DFT results

Task: estimate the hybrid DFT (HSE06) result for cubic Ni₃In (space group Pm3̄m) (remark: without LO-TO splitting).
Answer: highest phonon wavenumber at q = 0 (without LO–TO splitting) 252 1/cm

Task: estimate the DFT (LDA) result for hexagonal TaNiP (space group P6₃/mmc).
Answer: formation enthalpy -0.77 eV/atom

Q: What does DFT (r2SCAN) give for rhombohedral Mg₂Cd₂HgTe₅ (space group R3m) (pressurized to 1.5 GPa)?
A: The wavenumber of the lowest-lying optical phonon at the Brillouin zone centre (negative if imaginary) is 17.37 1/cm.

Task: estimate the DFT (r2SCAN) result for monoclinic KNaIn₂Br₄ (space group P2/m).
Answer: volume 34.0 Å3/atom